{"formula": "Y3Al4Ge2", "sg": "P31m, no. 157", "case": "neutral nitrogen at an interstitial site (N_i), 27-atom supercell, elemental reference states", "xc": "BEEF-vdW", "remark": "doubtful: it includes the strain energy of another functional's geometry", "formation enthalpy [eV]": -1.7}